DFT results

Formula, Case, Theory, Remark, Isotropic hyperfine interaction constant of the ¹⁷O nucleus [MHz], Oxygen-17 principal hyperfine parameter A of smallest magnitude [MHz], ¹⁷O HFC tensor principal value of intermediate magnitude [MHz], Principal value of A(¹⁷O) with the largest magnitude [MHz]
amorphous InGaZnO4 with a low mass density of 5.24 g cm⁻³, "O atom (neighbours Ga at 1.84 Å (which has 4 O), Zn at 1.86 Å (3 O), In at 2.17 Å (4 O); 2.33 Å from the defect) at an O vacancy (charge +1; the missing O was bonded to 1 In and 3 Zn; nearest metals In at 1.9 Å, Zn at 2.3 Å, Zn at 2.3 Å, Zn at 2.5 Å and Ga at 3.8 Å)", r²SCAN, not checked against measurements; a learned potential made the glass; this form is never the stable one in HSE06, -82.0, -72.0, -72.0, -101